According to DFT (PBE), SnSi2Ge3 (I-4m2) (-1.5% biaxial strain in the (001) plane) has a strain perpendicular to the (001) plane of 1.100 %.